First-principles data

| crystal | space group | functional | hole polaron mass [m_e] |
|---|---|---|---|
| tetragonal Cu2CdSiS4 | I-42m, tetragonal | r2SCAN | 1.2 |
| triclinic ordered Ge0.1875Si0.8125 | P1, triclinic | r2SCAN | 0.29 |